First-principles data

r2SCAN molecular dynamics gives one impact of a neutral 25 eV Ar atom on amorphous SiO2 with 2.1 OSiMe3 and 2.1 OH per nm² (incident along the normal, on a line that passes 1.65 Å from H 1.5 Å above the top and 0.92 Å from O 1.2 Å below the top, slab at 0 K, depths below the host's highest atom, negative above it) (remark: the total energy wasn't well conserved; one trajectory, not a mean; a learned potential made the glass) a gain in potential energy (at 1.2 fs) of -0.02 eV, a gain in potential energy (at 7.1 fs) of 0.02 eV, a gain in potential energy (at 13 fs) of 0.29 eV, a gain in potential energy (at 19 fs) of 0.90 eV, a gain in potential energy (at 25 fs) of 1.35 eV and a gain in potential energy (at 31.1 fs) of 2.22 eV.
r2SCAN molecular dynamics gives the recoil ejection of H2O from the surface of initially clean a-InGaZnO4 carrying 7.7 HF per square nanometre (1.765 eV of recoil energy imparted along the outward normal to the entire H2O moiety, attached via 1 O–Zn bond with its O lying 0.65 Å beneath the topmost atom, 1.16 nm² simulation cell, 0 K, single run) (remark: may be off, as the trajectory didn't conserve energy well; a learned potential made the glass) a gain in potential energy (at 13.3 fs) of 0.42 eV, a gain in potential energy (at 26.8 fs) of 0.76 eV, a gain in potential energy (at 44.8 fs) of 1.03 eV, a gain in potential energy (at 64.3 fs) of 1.20 eV, a gain in potential energy (at 85.3 fs) of 1.26 eV and a gain in potential energy (at 109.3 fs) of 1.30 eV.
r2SCAN molecular dynamics gives one impact of a neutral 25 eV Ar atom on Si(111)-H (one H per top Si atom) with Cl substituted for H at 5.2 nm⁻² (incidence: normal, impact parameters: 1.16 Å (Cl, 2.0 Å above origin) and 1.16 Å (Si, 0.1 Å below origin), slab temperature: 0 K, depth origin: topmost host atom, positive downward) (remark: one trajectory, not a mean) a gain in potential energy (at 1.2 fs) of -0.01 eV, a gain in potential energy (at 7.1 fs) of 0.06 eV, a gain in potential energy (at 13 fs) of 0.82 eV, a gain in potential energy (at 19 fs) of 4.32 eV, a gain in potential energy (at 24.1 fs) of 8.06 eV and a gain in potential energy (at 26.8 fs) of 7.94 eV.
r2SCAN molecular dynamics predicts that the recoil ejection of HfF from the surface of F-substituted a-HfO2 that started with 6.7 OH per nm², with 5.0 F per nm² replacing OH (Hf at z_top − 4.36 Å (z_top = highest atom), HfF kicked as one unit along the outward normal with its shared ligands, bonded to the surface via 5 Hf-O and 1 F-Hf, A = 1.19 nm², T = 0 K, 26.71 eV recoil, single trajectory) (remark: may be off, as the trajectory didn't conserve energy well; a learned potential made the glass) has a gain in potential energy (at 10.3 fs) of 1.56 eV, a gain in potential energy (at 20.8 fs) of 3.54 eV, a gain in potential energy (at 32.8 fs) of 5.66 eV, a gain in potential energy (at 44.8 fs) of 8.22 eV, a gain in potential energy (at 58.3 fs) of 10.12 eV and a gain in potential energy (at 76.3 fs) of 12.69 eV.
r2SCAN molecular dynamics gives one impact of a neutral 35 eV Ar atom on bare amorphous Al2O3 (normal impact, in-plane distance from the aim point 0.79 Å for O (depth 0.6 Å) and 0.88 Å for Al (depth 1.2 Å), sample at 0 K, depths referenced to the topmost host atom, negative outward) (remark: one trajectory, not a mean; a learned potential made the glass) a gain in potential energy (at 1 fs) of -0.02 eV, a gain in potential energy (at 6 fs) of 0.14 eV, a gain in potential energy (at 11 fs) of 1.58 eV, a gain in potential energy (at 16.1 fs) of 7.30 eV, a gain in potential energy (at 23 fs) of 15.86 eV and a gain in potential energy (at 24.3 fs) of 17.59 eV.
r2SCAN molecular dynamics gives one impact of a neutral 15 eV Ar atom on p(2×1)-O/Mo(110) with O at 0.5 ML in 3-fold hollow sites (incident along the normal, on a line that passes 0.97 Å from Mo 0.1 Å below the top and 1.70 Å from Mo at the top, slab at 0 K, depths below the host's highest atom, negative above it) (remark: one trajectory, not a mean) a gain in potential energy (at 1.3 fs) of -0.03 eV, a gain in potential energy (at 8.9 fs) of -0.02 eV, a gain in potential energy (at 16.6 fs) of 0.22 eV, a gain in potential energy (at 24.4 fs) of 1.41 eV, a gain in potential energy (at 33 fs) of 7.24 eV and a gain in potential energy (at 37.4 fs) of 9.95 eV.
r2SCAN molecular dynamics predicts that the recoil ejection of SiCl from the surface of β-Si3N4(0001) with 6.0 NH2 and 6.0 NH per nm², then modified (NH2 replaced by Cl: 0.7 per nm²) (single trajectory, recoil energy 37.37 eV, whole SiCl group kicked along the outward surface normal, 3 Si–N bonds to the surface, group's Si atom 2.30 Å below the topmost atom, 1.50 nm² cell, 0 K) has a gain in potential energy (at 5.08 fs) of 2.38 eV, a gain in potential energy (at 10.23 fs) of 6.18 eV, a gain in potential energy (at 15.46 fs) of 9.11 eV, a gain in potential energy (at 21.62 fs) of 10.97 eV, a gain in potential energy (at 26.93 fs) of 12.14 eV and a gain in potential energy (at 33.24 fs) of 13.51 eV.
r2SCAN molecular dynamics predicts that the recoil ejection of Ge from the surface of bare Si0.5Ge0.5(100), with buckled dimers (p(2×2)) (kick along the outward normal to the Ge atom, which has 3 Ge-Si bonds to the surface and lies 0.05 Å below the highest atom, 1.22 nm² cell at 0 K, one trajectory after a recoil of 8.459 eV) has a gain in potential energy (at 115.92 fs) of 6.18 eV, a gain in potential energy (at 147.72 fs) of 6.39 eV and a gain in potential energy (at 179.51 fs) of 6.66 eV.